DFT results

## Mg₂Ni₃Sb (space group R3̄m)
DFT-r2SCAN results
reflectivity at 450 nm: 49 %
reflectivity at 550 nm: 50 %
reflectivity at 633 nm: 59 %
reflectivity at 650 nm: 60 %

## SmPd₂Ge₂ (space group I4/mmm)
DFT-r2SCAN results
reflectivity at 450 nm: 37 %
reflectivity at 550 nm: 42 %
reflectivity at 633 nm: 53 %
reflectivity at 650 nm: 55 %

## La₂Rh₄Ge₃Bi (space group P4̄m2)
DFT-r2SCAN results
reflectivity at 450 nm: 44 %
reflectivity at 550 nm: 45 %
reflectivity at 633 nm: 51 %
reflectivity at 650 nm: 53 %

## La₄AgZn₃ (space group P4/mmm)
DFT-r2SCAN results
reflectivity at 450 nm: 61 %
reflectivity at 550 nm: 59 %
reflectivity at 633 nm: 59 %
reflectivity at 650 nm: 59 %